Calculated properties

Within r2SCAN+rVV10, a neutral Va_S center (site 1 of 2) in Pb3S3SeSn3Te2 (Cm) (36-atom host supercell, chemical potentials taken from the elemental phases) (remark: doubtful: it includes the strain energy of another functional's geometry) is found to have a defect formation energy of 2.3 eV.